DFT results

We ran GGA-PBEsol on Ir2Pd2GeSi3 (Pm) and found that its density of states within about 0.2 eV of the Fermi level is 0.234 states/eV per atom.